Relaxed structures from a DFT study of La on Si's site in a stack of amorphous HfO2 and amorphous SiO2 between TiN(001) electrodes with 1.7 more O per nm²

They can include metastable forms and reference structures, such as a clean host or a free molecule. Learned potentials proposed many of the starting structures, and made any amorphous part.

A periodic cell (Hf35LaN65O122Si23Ti65), relaxed in r2SCAN:
311
Lattice="10.79 0 0 0 10.79 0 -0.2897 2.055 31.5144" pbc="T T T"
N 6.336 0.35 0.043
N 10.501 1.19 0.01
N 1.357 3.669 0.041
N 7.14 6.934 0.037
N 0.513 7.778 0.02
N 8.816 9.465 0.036
N 3.86 2.025 0.081
N 8.007 2.788 0.1
Ti 3.429 4.077 0.149
N 9.644 5.328 0.073
Ti 0.952 5.742 0.149
Ti 5.044 6.536 0.084
N 2.174 10.297 0.059
Ti 5.906 2.397 0.161
Ti 2.574 8.199 0.155
Ti 6.361 0.301 2.133
N 8.417 0.737 2.103
Ti 10.485 1.149 2.103
N 1.755 1.575 2.095
Ti 3.817 1.959 2.142
N 5.928 2.393 2.122
Ti 8.048 2.796 2.117
N 10.069 3.231 2.097
N 3.428 4.062 2.122
Ti 5.554 4.489 2.148
N 7.575 4.884 2.092
Ti 9.599 5.303 2.128
N 0.925 5.725 2.116
Ti 3.014 6.141 2.126
N 5.091 6.56 2.087
Ti 7.178 6.991 2.079
N 9.227 7.387 2.085
Ti 0.464 7.83 2.143
N 2.587 8.224 2.115
Ti 4.708 8.655 2.128
N 6.754 9.039 2.106
Ti 8.801 9.456 2.09
N 0.095 9.879 2.083
Ti 2.162 10.331 2.118
N 4.261 10.703 2.115
Ti 1.312 3.6 2.151
N 6.344 0.311 4.235
N 10.486 1.155 4.241
Ti 5.926 2.383 4.208
N 7.999 2.806 4.246
N 1.345 3.639 4.239
Ti 3.422 4.061 4.226
N 5.509 4.471 4.232
N 9.649 5.301 4.227
Ti 0.944 5.727 4.216
N 3.015 6.135 4.246
Ti 5.088 6.551 4.195
N 7.171 6.958 4.228
N 0.52 7.799 4.227
Ti 2.598 8.209 4.215
N 4.688 8.623 4.226
N 8.827 9.451 4.214
Ti 8.409 0.733 4.293
Ti 1.774 1.565 4.284
N 3.838 1.98 4.26
Ti 10.058 3.218 4.274
Ti 7.585 4.88 4.271
Ti 9.234 7.376 4.258
Ti 6.77 9.041 4.26
Ti 0.105 9.874 4.261
N 2.183 10.29 4.257
Ti 4.266 10.699 4.256
N 5.922 2.382 6.343
Ti 1.327 3.639 6.341
N 3.423 4.056 6.326
Ti 5.513 4.47 6.31
Ti 9.65 5.299 6.315
N 0.941 5.719 6.349
N 5.104 6.54 6.317
Ti 0.532 7.796 6.318
N 2.616 8.207 6.339
Ti 4.707 8.608 6.319
Ti 8.849 9.436 6.328
Ti 6.351 11.084 6.337
N 8.418 0.726 6.379
Ti 10.496 1.137 6.366
N 1.765 1.563 6.38
Ti 3.841 1.989 6.41
Ti 7.986 2.81 6.391
N 10.061 3.216 6.392
N 7.582 4.875 6.362
Ti 3.043 6.133 6.391
Ti 7.162 6.945 6.388
N 9.252 7.366 6.376
N 6.774 9.027 6.397
N 0.12 9.863 6.377
Ti 2.188 10.276 6.399
N 4.27 10.687 6.374
Ti 8.395 0.685 8.442
Ti 1.723 1.609 8.439
Ti 5.902 2.388 8.426
Ti 10.077 3.263 8.443
Ti 3.415 4.066 8.373
N 5.492 4.461 8.363
Ti 7.577 4.824 8.444
N 9.666 5.28 8.406
Ti 0.892 5.736 8.433
Ti 5.13 6.55 8.395
N 0.546 7.788 8.428
Ti 2.631 8.197 8.419
N 4.733 8.62 8.394
N 8.862 9.429 8.41
Ti 4.337 10.616 8.38
N 10.5 1.141 8.548
N 3.826 1.96 8.535
N 1.32 3.665 8.452
N 3.038 6.125 8.521
N 7.197 6.939 8.539
Ti 9.309 7.351 8.466
Ti 6.812 9.076 8.533
Ti 0.095 9.8 8.456
N 6.34 11.086 8.465
N 7.988 2.783 8.603
N 2.237 10.268 8.694
O 2.877 8.105 10.432
O 8.494 0.719 10.488
O 5.812 2.508 10.475
O 7.552 4.799 10.494
O 5.168 6.495 10.527
O 9.215 7.139 10.529
O 0.178 9.927 10.477
O 1.647 1.942 10.597
O 3.111 4.052 10.555
O 0.993 5.838 10.564
O 7.127 8.934 10.596
Hf 3.836 2.121 10.69
O 10.067 3.071 10.686
Hf 3.24 6.142 10.678
Hf 7.16 6.823 10.731
Hf 7.753 2.798 10.912
Hf 10.572 1.026 11.089
Hf 2.138 9.824 11.051
O 3.946 10.863 11.207
Hf 1.015 3.965 11.389
Hf 10.479 7.082 12.018
Hf 7.895 10.152 12.036
O 1.378 8.211 12.389
O 6.805 1.146 12.485
O 1.302 11.125 12.502
O 10.477 5.061 12.617
O 2.636 5.533 12.616
O 9.429 1.067 12.728
O 3.853 2.167 12.736
O 9.357 8.803 12.738
O 7.981 3.474 12.835
O 7.151 6.673 12.834
O 6.093 9.517 12.938
O 5.096 4.478 13.159
Hf 4.921 11.208 13.208
O 1.387 3.183 13.455
Hf 6.857 4.843 13.807
Hf 2.304 7.186 13.842
O 4.161 7.737 13.904
Hf 3.392 3.925 13.981
Hf 8.062 1.749 14.092
O 10.546 6.993 14.173
Hf 6.144 7.923 14.195
Hf 1.836 1.053 14.317
O 3.341 10.377 14.266
O 8.212 10.389 14.414
Hf -0.113 4.728 14.603
Hf 9.814 8.969 14.75
O 9.701 2.949 15.035
O 1.835 5.484 15.032
O 0.206 10.705 15.01
O 5.952 11.63 14.954
O 3.526 2.092 15.079
O 6.794 3.236 15.163
O 6.068 6.162 15.214
O 1.763 8.369 15.416
O 8.578 5.203 15.467
O 8.032 8.094 15.474
O 4.231 4.242 15.833
O 5.561 9.093 15.796
Hf 3.57 9.186 16.088
O 8.23 1.454 16.212
O 1.298 1.972 16.244
Hf 5.128 2.285 16.273
Hf 7.152 10.337 16.299
O 3.516 7.031 16.55
Hf 10.274 1.084 16.586
Hf 8.263 3.514 16.729
O -0.019 5.305 16.738
O 10.348 7.9 16.707
Hf 1.438 6.798 16.83
Hf 5.038 5.713 16.875
Hf 8.667 6.707 16.92
O 9.183 10.103 17.004
O 3.187 10.851 16.962
O 6.279 3.86 17.52
O 6.154 11.631 17.563
O 9.901 2.761 17.721
O 6.755 6.755 17.686
Hf 2.279 1.527 18.01
O 4.121 2.515 18.111
O 0.532 11.029 18.143
O 1.508 8.417 18.221
O 6.996 9.328 18.168
O 8.707 4.946 18.257
Hf 10.346 9.187 18.437
Hf 0.104 4.265 18.596
O 1.647 5.741 18.624
O 4.174 8.947 18.559
O 4.511 6.179 18.773
O 9.175 7.413 19.002
O 1.524 3.071 19.079
Hf 5.777 7.892 19.078
O 7.619 2.04 19.277
Hf 5.893 2.984 19.301
Hf 7.102 10.925 19.401
Hf 2.575 9.101 19.76
O 2.759 11.255 19.896
O 9.049 10.226 19.989
Hf 2.988 5.648 20.108
Hf 8.46 5.868 20.147
O 5.361 11.925 20.114
O 0.51 9.238 20.42
O 7.096 4.247 20.551
O 4.629 4.389 20.589
O 10.195 4.674 20.562
O 6.362 6.59 20.617
O 6.37 9.261 20.631
O 3.119 7.495 20.719
Si 3.978 11.617 20.895
Si 10.076 9.947 21.244
Si 5.921 5.146 21.258
O 1.757 5.07 21.568
O 4.224 10.163 21.62
O 3.834 2.032 21.964
Si 0.355 4.423 21.965
Si 5.78 9.757 22.049
O -0.191 11.275 21.959
O 8.481 6.193 22.061
O 0.56 2.866 22.334
O 9.431 8.976 22.369
O 6.697 11.075 22.365
O 5.783 5.099 22.846
Si 0.585 12.208 23.014
O 10.389 5.036 23.259
O 5.788 8.787 23.325
O 2.097 11.636 23.258
O 6.615 2.717 23.439
Si 3.505 1.603 23.524
Si 8.979 5.799 23.536
O 0.781 8.329 23.73
Si 6.426 11.933 23.75
Si 9.956 8.538 23.855
O 3.292 9.146 24.022
O 4.832 11.589 24.017
Si 6.442 4.215 24.051
O 7.893 4.88 24.333
O 9.233 7.182 24.335
Si 4.699 8.489 24.491
O -0.085 12.098 24.478
O 3.274 2.751 24.615
O 4.444 6.892 24.562
Si 1.92 8.781 24.794
O 9.729 9.703 24.944
O 7.448 11.429 24.855
O 5.43 4.118 25.318
Si -0.036 10.831 25.51
O 2.932 5.047 25.616
O 1.425 10.105 25.573
Si 3.889 3.751 25.738
Si 3.48 6.523 25.834
O 2.242 7.578 25.838
O 5.02 8.942 26.018
Si 7.286 11.558 26.502
O 5.725 11.745 26.707
O 8.005 2.168 26.911
O 10.461 11.332 26.982
O 7.966 10.191 27.079
O 4.418 6.657 27.158
O 3.728 3.306 27.278
Si 4.965 8.159 27.52
O 8.272 4.806 27.562
O 8.779 7.492 27.612
O 10.246 3.028 27.821
Si 8.632 3.254 27.939
O 1.822 12.549 27.879
O 6.433 8.406 28.094
Si 7.989 8.886 28.055
Si 0.195 12.405 28.078
La 4.378 11.087 28.273
Si 8.573 6.118 28.51
O 3.958 8.859 28.534
Si 2.759 2.938 28.567
O 8.115 2.941 29.441
O 1.843 3.908 29.43
O 8.698 9.311 29.448
O 3.822 2.189 29.541
O 9.806 5.649 29.467
O 7.353 6.491 29.528
O 6.328 11.093 29.483
O -0.115 11.834 29.527
Ti 6.444 11.113 31.191
Ti 8.112 2.828 31.258
Ti 1.505 3.697 31.345
Ti 9.823 5.328 31.29
Ti 7.247 6.894 31.316
Ti 8.924 9.402 31.259
Ti -0.183 11.918 31.358
N 5.193 6.528 31.508
N 2.699 8.194 31.51
N 4.336 10.681 31.483
Ti 3.952 12.792 31.511

A periodic cell (Hf35LaN65O122Si23Ti65), relaxed in r2SCAN:
311
Lattice="10.79 0 0 0 10.79 0 -0.2897 2.055 31.5144" pbc="T T T"
N 6.33 0.347 0.046
N 10.496 1.187 0.009
N 1.35 3.667 0.04
N 5.476 4.471 -0.002
N 7.133 6.93 0.042
N 0.508 7.775 0.02
N 8.812 9.461 0.039
Ti 4.235 10.736 -0.002
N 3.854 2.023 0.083
N 8.001 2.785 0.101
N 9.638 5.325 0.074
Ti 0.948 5.738 0.149
Ti 5.042 6.533 0.099
N 2.168 10.293 0.059
Ti 5.9 2.394 0.163
Ti 3.425 4.074 0.151
Ti 2.569 8.195 0.157
Ti 6.356 0.298 2.135
N 8.412 0.734 2.104
Ti 10.48 1.146 2.104
N 1.75 1.571 2.096
Ti 3.811 1.955 2.144
N 5.923 2.389 2.124
Ti 8.043 2.793 2.119
N 10.063 3.227 2.098
N 3.422 4.058 2.124
N 7.57 4.88 2.095
Ti 9.595 5.298 2.13
N 0.92 5.721 2.117
Ti 3.007 6.138 2.128
N 5.086 6.556 2.094
Ti 7.176 6.988 2.084
N 9.223 7.383 2.086
Ti 0.459 7.826 2.145
N 2.581 8.22 2.117
Ti 4.702 8.653 2.131
N 6.749 9.036 2.109
Ti 8.796 9.453 2.091
N 0.09 9.876 2.084
Ti 2.156 10.327 2.119
N 4.255 10.7 2.116
Ti 1.306 3.597 2.152
Ti 5.549 4.483 2.153
N 6.339 0.308 4.237
N 10.482 1.151 4.242
Ti 5.921 2.38 4.21
N 7.994 2.802 4.247
N 1.341 3.635 4.24
Ti 3.418 4.057 4.228
N 5.505 4.467 4.235
N 9.644 5.298 4.228
Ti 0.94 5.723 4.217
N 3.01 6.131 4.248
Ti 5.083 6.547 4.198
N 7.166 6.955 4.23
N 0.516 7.796 4.229
Ti 2.593 8.205 4.217
N 4.684 8.619 4.228
N 8.822 9.447 4.215
Ti 8.406 0.729 4.294
Ti 1.769 1.561 4.284
N 3.833 1.976 4.262
Ti 10.053 3.214 4.277
Ti 7.58 4.876 4.272
Ti 9.23 7.373 4.261
Ti 6.766 9.037 4.262
Ti 0.101 9.87 4.263
N 2.178 10.287 4.258
Ti 4.261 10.695 4.258
N 5.917 2.378 6.344
Ti 1.323 3.635 6.342
N 3.418 4.052 6.327
Ti 5.509 4.465 6.311
Ti 9.646 5.295 6.316
N 0.936 5.715 6.35
N 5.099 6.536 6.319
Ti 0.527 7.792 6.318
N 2.612 8.203 6.34
Ti 4.703 8.604 6.32
Ti 8.844 9.432 6.329
Ti 6.346 11.08 6.338
N 8.414 0.722 6.38
Ti 10.493 1.133 6.368
N 1.761 1.56 6.381
Ti 3.836 1.985 6.412
Ti 7.982 2.806 6.391
N 10.056 3.212 6.393
N 7.578 4.87 6.363
Ti 3.038 6.129 6.392
Ti 7.158 6.941 6.389
N 9.248 7.362 6.378
N 6.77 9.024 6.399
N 0.116 9.859 6.378
Ti 2.184 10.272 6.4
N 4.266 10.683 6.376
Ti 8.392 0.681 8.442
Ti 1.719 1.605 8.44
Ti 5.898 2.384 8.427
Ti 10.074 3.259 8.445
Ti 3.411 4.063 8.375
N 5.489 4.457 8.364
Ti 7.572 4.819 8.445
N 9.662 5.275 8.407
Ti 0.889 5.732 8.434
Ti 5.126 6.545 8.396
N 0.542 7.784 8.429
Ti 2.627 8.192 8.42
N 4.729 8.616 8.395
N 8.858 9.425 8.411
Ti 4.333 10.611 8.381
N 10.497 1.137 8.549
N 3.823 1.956 8.535
N 1.316 3.661 8.453
N 3.034 6.121 8.524
N 7.193 6.934 8.54
Ti 9.306 7.347 8.466
Ti 6.809 9.072 8.534
Ti 0.091 9.796 8.456
N 6.336 11.082 8.466
N 7.985 2.778 8.603
N 2.233 10.264 8.695
O 2.873 8.1 10.431
O 8.491 0.714 10.487
O 5.809 2.504 10.474
O 7.549 4.793 10.494
O 5.165 6.49 10.528
O 9.212 7.134 10.528
O 0.175 9.923 10.477
O 1.644 1.94 10.598
O 3.11 4.048 10.554
O 0.988 5.835 10.564
O 7.124 8.929 10.596
Hf 3.832 2.117 10.688
O 10.064 3.068 10.685
Hf 3.237 6.138 10.682
Hf 7.158 6.817 10.73
Hf 7.75 2.791 10.914
Hf 10.569 1.024 11.088
Hf 2.134 9.819 11.05
O 3.943 10.858 11.204
Hf 1.013 3.962 11.39
Hf 10.476 7.075 12.018
Hf 7.894 10.149 12.034
O 1.375 8.204 12.388
O 6.804 1.143 12.48
O 1.301 11.119 12.502
O 10.47 5.055 12.618
O 2.62 5.52 12.613
O 9.426 1.067 12.725
O 3.849 2.16 12.734
O 9.356 8.799 12.735
O 7.979 3.47 12.835
O 7.151 6.666 12.832
O 6.093 9.515 12.935
O 5.091 4.475 13.155
Hf 4.915 11.201 13.206
O 1.38 3.177 13.455
Hf 6.852 4.837 13.806
Hf 2.302 7.182 13.841
O 4.165 7.707 13.856
Hf 3.387 3.918 13.976
Hf 8.055 1.745 14.091
O 10.542 6.99 14.174
Hf 6.129 7.913 14.181
Hf 1.837 1.042 14.316
O 3.343 10.368 14.269
O 8.214 10.388 14.407
Hf -0.117 4.718 14.602
Hf 9.813 8.964 14.745
O 5.953 11.623 14.947
O 9.694 2.939 15.036
O 1.827 5.479 15.031
O 0.205 10.701 15.009
O 3.525 2.085 15.075
O 6.787 3.23 15.162
O 6.066 6.157 15.212
O 1.768 8.37 15.413
O 8.572 5.195 15.466
O 8.027 8.097 15.473
O 4.224 4.235 15.827
O 5.546 9.083 15.784
Hf 3.564 9.187 16.121
O 8.222 1.448 16.214
O 1.293 1.977 16.236
Hf 5.122 2.275 16.269
Hf 7.148 10.32 16.281
O 3.511 7.02 16.535
Hf 10.269 1.086 16.578
Hf 8.254 3.504 16.735
O -0.028 5.306 16.735
O 10.345 7.898 16.701
Hf 1.432 6.794 16.821
Hf 5.033 5.705 16.866
Hf 8.664 6.702 16.912
O 9.182 10.103 16.998
O 3.187 10.871 16.957
O 6.269 3.861 17.514
O 6.14 11.609 17.548
O 9.901 2.761 17.718
O 6.753 6.747 17.684
Hf 2.269 1.539 18.005
O 4.119 2.519 18.111
O 0.531 11.034 18.136
O 1.51 8.428 18.203
O 6.996 9.318 18.151
O 8.701 4.944 18.256
Hf 10.343 9.188 18.427
O 4.166 8.946 18.521
Hf 0.096 4.27 18.592
O 1.637 5.75 18.62
O 4.505 6.179 18.763
O 9.177 7.412 18.996
O 1.525 3.084 19.077
Hf 5.771 7.89 19.062
O 7.609 2.05 19.239
Hf 5.884 2.995 19.298
Hf 7.098 10.93 19.371
Hf 2.572 9.112 19.744
O 2.761 11.263 19.885
O 9.047 10.228 19.976
Hf 2.982 5.657 20.102
Hf 8.454 5.872 20.141
O 5.366 11.932 20.109
O 0.513 9.245 20.409
O 7.088 4.251 20.546
O 4.621 4.401 20.59
O 10.189 4.674 20.559
O 6.356 6.596 20.612
O 6.366 9.27 20.6
O 3.124 7.508 20.701
Si 3.98 11.623 20.885
Si 10.075 9.952 21.232
Si 5.917 5.152 21.257
O 1.75 5.082 21.562
O 4.223 10.164 21.6
O -0.199 11.284 21.944
O 3.835 2.032 21.96
Si 0.351 4.426 21.96
Si 5.78 9.753 22.023
O 8.473 6.19 22.057
O 0.568 2.87 22.329
O 9.435 8.978 22.358
O 6.699 11.063 22.361
O 5.785 5.094 22.844
Si 0.584 12.208 23.004
O 2.095 11.629 23.243
O 10.383 5.034 23.254
O 5.782 8.751 23.271
O 6.612 2.707 23.436
Si 3.504 1.592 23.518
Si 8.973 5.797 23.531
O 0.782 8.328 23.72
Si 6.423 11.921 23.745
Si 9.957 8.537 23.845
Si 6.44 4.206 24.048
O 3.296 9.142 24.012
O 4.83 11.574 24.005
O 7.891 4.874 24.33
O 9.231 7.182 24.325
Si 4.703 8.458 24.446
O 4.416 6.868 24.515
O -0.082 12.094 24.469
O 3.274 2.731 24.619
Si 1.924 8.777 24.784
O 9.73 9.7 24.936
O 7.442 11.42 24.855
O 5.426 4.11 25.313
Si -0.034 10.827 25.502
O 2.924 5.031 25.608
O 1.426 10.1 25.564
Si 3.885 3.74 25.737
Si 3.475 6.508 25.806
O 2.243 7.569 25.823
O 5.087 8.903 25.956
Si 7.272 11.548 26.5
O 5.71 11.73 26.701
O 7.987 2.158 26.916
O 10.459 11.33 26.973
O 4.436 6.646 27.115
O 7.953 10.182 27.08
O 3.724 3.302 27.28
Si 4.958 8.161 27.466
O 8.249 4.796 27.566
O 8.733 7.483 27.606
O 10.23 3.021 27.82
Si 8.616 3.245 27.941
O 1.812 12.551 27.88
O 6.393 8.43 28.122
Si 7.96 8.882 28.061
Si 0.186 12.401 28.075
La 4.378 11.084 28.286
O 3.893 8.87 28.412
Si 8.545 6.111 28.509
Si 2.751 2.938 28.568
O 8.106 2.934 29.446
O 1.835 3.91 29.43
O 8.684 9.299 29.449
O 3.812 2.194 29.546
O 9.784 5.649 29.463
O 7.329 6.486 29.53
O 6.333 11.092 29.489
O -0.124 11.828 29.524
Ti 6.44 11.11 31.196
Ti 8.107 2.825 31.262
Ti 1.498 3.695 31.347
Ti 9.814 5.327 31.287
Ti 7.237 6.892 31.32
Ti 8.917 9.397 31.26
Ti -0.189 11.912 31.355
N 2.696 8.192 31.509
N 4.332 10.676 31.481

A periodic cell (Hf35LaN65O122Si23Ti65), relaxed in r2SCAN:
311
Lattice="10.79 0 0 0 10.79 0 -0.2897 2.055 31.5144" pbc="T T T"
N 6.332 0.352 0.049
N 10.499 1.192 0.014
N 1.354 3.672 0.044
N 5.479 4.475 0.001
N 2.987 6.141 -0.001
N 7.136 6.935 0.044
N 0.511 7.78 0.024
N 8.815 9.467 0.042
Ti 4.239 10.741 0.001
N 3.857 2.027 0.086
N 8.004 2.79 0.105
N 9.641 5.33 0.078
Ti 5.044 6.538 0.097
N 2.171 10.298 0.064
Ti 5.903 2.399 0.166
Ti 3.427 4.079 0.155
Ti 0.951 5.743 0.153
Ti 2.571 8.2 0.16
Ti 6.359 0.303 2.138
N 8.414 0.739 2.108
Ti 10.483 1.151 2.108
N 1.752 1.577 2.1
Ti 3.814 1.961 2.147
N 5.926 2.395 2.127
Ti 8.046 2.797 2.122
N 10.066 3.232 2.102
N 3.425 4.063 2.128
N 7.573 4.885 2.098
Ti 9.597 5.304 2.133
N 0.922 5.727 2.12
Ti 3.011 6.143 2.131
N 5.089 6.562 2.095
Ti 7.177 6.993 2.086
N 9.225 7.389 2.09
Ti 0.462 7.831 2.148
N 2.584 8.226 2.12
Ti 4.705 8.657 2.134
N 6.752 9.041 2.111
Ti 8.799 9.458 2.095
N 0.093 9.881 2.088
Ti 2.159 10.332 2.123
N 4.258 10.705 2.12
Ti 1.309 3.602 2.156
Ti 5.552 4.49 2.155
N 6.341 0.313 4.24
N 10.484 1.157 4.246
Ti 5.923 2.385 4.214
N 1.343 3.641 4.244
Ti 3.42 4.062 4.231
N 5.507 4.472 4.238
N 9.647 5.303 4.232
Ti 0.942 5.729 4.221
Ti 5.086 6.553 4.201
N 7.169 6.96 4.233
N 0.518 7.801 4.232
Ti 2.595 8.211 4.22
N 4.686 8.625 4.231
N 8.825 9.453 4.219
Ti 8.408 0.734 4.297
Ti 1.772 1.567 4.288
N 3.836 1.982 4.265
N 7.996 2.808 4.251
Ti 10.056 3.219 4.28
Ti 7.582 4.882 4.276
N 3.012 6.136 4.252
Ti 9.232 7.378 4.263
Ti 6.768 9.042 4.265
Ti 0.103 9.875 4.267
N 2.181 10.292 4.261
Ti 4.264 10.701 4.261
N 5.92 2.384 6.347
Ti 1.325 3.641 6.345
N 3.42 4.058 6.331
Ti 5.511 4.471 6.314
Ti 9.648 5.3 6.32
N 5.101 6.542 6.322
Ti 0.53 7.797 6.322
N 2.614 8.209 6.344
Ti 4.705 8.61 6.324
Ti 8.847 9.437 6.333
Ti 6.349 11.086 6.342
N 8.416 0.728 6.384
Ti 10.495 1.138 6.371
N 1.763 1.565 6.385
Ti 3.839 1.991 6.415
Ti 7.984 2.811 6.396
N 10.059 3.218 6.396
N 7.58 4.876 6.367
N 0.939 5.721 6.354
Ti 3.041 6.135 6.395
Ti 7.16 6.947 6.393
N 9.25 7.367 6.381
N 6.772 9.029 6.402
N 0.118 9.865 6.382
Ti 2.186 10.278 6.404
N 4.268 10.689 6.379
Ti 8.393 0.687 8.446
Ti 1.721 1.61 8.444
Ti 5.9 2.389 8.43
Ti 10.076 3.265 8.448
Ti 3.413 4.069 8.378
N 5.491 4.463 8.368
Ti 7.575 4.826 8.448
N 9.664 5.281 8.411
Ti 0.89 5.738 8.438
Ti 5.128 6.551 8.399
N 0.544 7.79 8.433
Ti 2.629 8.199 8.424
N 4.731 8.622 8.399
N 8.86 9.431 8.415
Ti 4.335 10.618 8.385
N 3.825 1.962 8.539
N 1.318 3.667 8.457
N 3.036 6.127 8.526
N 7.195 6.94 8.544
Ti 9.307 7.353 8.47
Ti 6.811 9.078 8.537
Ti 0.093 9.801 8.46
N 6.338 11.088 8.47
N 10.499 1.143 8.552
N 7.986 2.784 8.607
N 2.235 10.27 8.698
O 2.874 8.107 10.436
O 8.492 0.721 10.492
O 5.81 2.51 10.478
O 7.55 4.8 10.498
O 5.167 6.497 10.531
O 9.214 7.141 10.533
O 0.177 9.929 10.481
O 1.645 1.945 10.601
O 3.11 4.054 10.559
O 0.991 5.841 10.569
O 7.125 8.935 10.6
Hf 3.834 2.123 10.693
O 10.066 3.073 10.689
Hf 3.239 6.144 10.683
Hf 7.159 6.824 10.734
Hf 7.751 2.799 10.917
Hf 10.571 1.029 11.092
Hf 2.136 9.826 11.055
O 3.945 10.865 11.209
Hf 1.013 3.967 11.393
Hf 10.478 7.083 12.023
Hf 7.895 10.154 12.039
O 1.376 8.213 12.394
O 6.805 1.149 12.486
O 1.301 11.126 12.505
O 10.475 5.062 12.621
O 2.632 5.534 12.62
O 9.428 1.072 12.73
O 3.853 2.168 12.739
O 9.357 8.806 12.741
O 7.98 3.477 12.838
O 7.151 6.675 12.837
O 6.093 9.521 12.94
O 5.095 4.48 13.16
Hf 4.92 11.21 13.21
O 1.386 3.183 13.456
Hf 6.855 4.845 13.81
Hf 2.304 7.189 13.847
O 4.162 7.735 13.895
Hf 3.39 3.926 13.982
Hf 8.06 1.752 14.095
O 10.54 6.995 14.178
Hf 6.14 7.924 14.195
Hf 1.835 1.055 14.319
O 3.341 10.379 14.27
O 8.212 10.393 14.414
Hf -0.117 4.732 14.608
Hf 9.813 8.972 14.753
O 9.697 2.952 15.039
O 1.83 5.487 15.036
O 0.204 10.71 15.013
O 5.952 11.633 14.954
O 3.524 2.094 15.082
O 6.791 3.239 15.166
O 6.066 6.165 15.215
O 1.762 8.374 15.418
O 8.575 5.205 15.471
O 8.03 8.099 15.476
O 4.228 4.245 15.833
O 5.556 9.095 15.795
Hf 3.567 9.191 16.098
O 8.227 1.457 16.216
O 1.295 1.979 16.245
Hf 5.125 2.287 16.274
Hf 7.15 10.336 16.296
O 3.513 7.033 16.547
Hf 10.271 1.09 16.587
Hf 8.259 3.516 16.734
O -0.025 5.313 16.743
O 10.346 7.905 16.709
Hf 1.435 6.803 16.832
Hf 5.035 5.716 16.875
Hf 8.666 6.71 16.922
O 9.182 10.108 17.005
O 3.183 10.86 16.964
O 6.274 3.866 17.521
O 6.148 11.629 17.56
O 9.9 2.767 17.723
O 6.753 6.758 17.687
Hf 2.275 1.537 18.011
O 4.12 2.521 18.114
O 0.531 11.036 18.144
O 1.506 8.425 18.22
O 6.996 9.33 18.165
O 8.703 4.95 18.261
Hf 10.345 9.193 18.438
O 4.17 8.952 18.549
Hf 0.1 4.272 18.599
O 1.643 5.748 18.626
O 4.508 6.184 18.772
O 9.175 7.417 19.004
O 1.523 3.08 19.082
Hf 5.774 7.897 19.075
O 7.614 2.05 19.265
Hf 5.889 2.994 19.303
Hf 7.099 10.933 19.393
Hf 2.575 9.111 19.759
O 2.759 11.265 19.896
O 9.046 10.232 19.988
Hf 2.985 5.657 20.11
Hf 8.457 5.874 20.149
O 5.362 11.935 20.116
O 0.51 9.248 20.42
O 7.091 4.254 20.552
O 4.624 4.399 20.593
O 10.191 4.678 20.566
O 6.358 6.598 20.619
O 6.367 9.27 20.621
O 3.121 7.505 20.716
Si 3.978 11.627 20.896
Si 10.074 9.956 21.243
Si 5.918 5.153 21.262
O 1.752 5.084 21.57
O 4.223 10.17 21.615
O 3.835 2.038 21.968
Si 0.353 4.43 21.968
Si 5.779 9.761 22.04
O -0.197 11.288 21.953
O 8.476 6.198 22.064
O 0.568 2.874 22.339
O 9.432 8.985 22.369
O 6.697 11.075 22.365
O 5.782 5.1 22.848
Si 0.585 12.213 23.012
O 10.383 5.039 23.262
O 5.784 8.776 23.303
O 2.096 11.634 23.253
O 6.618 2.717 23.439
Si 3.503 1.601 23.527
Si 8.974 5.804 23.539
O 0.78 8.334 23.729
Si 6.425 11.933 23.75
Si 9.955 8.543 23.855
O 3.292 9.149 24.019
O 4.832 11.589 24.016
Si 6.44 4.214 24.053
O 7.889 4.885 24.337
O 9.231 7.188 24.335
O 4.429 6.885 24.54
Si 4.699 8.478 24.472
O -0.083 12.1 24.477
O 3.267 2.74 24.626
Si 1.921 8.784 24.792
O 9.729 9.707 24.946
O 7.444 11.429 24.859
O 5.425 4.113 25.317
Si -0.036 10.834 25.51
O 2.927 5.043 25.611
O 1.425 10.107 25.573
Si 3.884 3.749 25.741
Si 3.477 6.519 25.821
O 2.242 7.578 25.833
O 5.047 8.927 25.991
Si 7.28 11.556 26.505
O 5.718 11.737 26.711
O 7.995 2.168 26.917
O 10.459 11.337 26.982
O 4.427 6.654 27.137
O 7.963 10.191 27.084
O 3.726 3.314 27.284
Si 4.959 8.162 27.495
O 8.259 4.805 27.568
O 8.755 7.491 27.613
O 10.237 3.029 27.824
Si 8.624 3.254 27.943
O 1.817 12.555 27.88
O 6.412 8.424 28.108
Si 7.974 8.888 28.062
Si 0.191 12.408 28.079
La 4.378 11.087 28.283
Si 8.559 6.119 28.513
O 3.923 8.865 28.477
Si 2.755 2.941 28.571
O 8.111 2.941 29.448
O 1.838 3.91 29.435
O 3.816 2.193 29.547
O 9.795 5.654 29.469
O 7.34 6.493 29.533
O 8.69 9.307 29.453
O 6.33 11.097 29.491
O -0.116 11.836 29.53
Ti 6.443 11.116 31.198
Ti 8.11 2.83 31.263
Ti 1.501 3.699 31.35
Ti 9.819 5.332 31.293
Ti 7.242 6.896 31.322
Ti 8.922 9.402 31.264
Ti -0.186 11.918 31.36
N 4.335 10.682 31.486
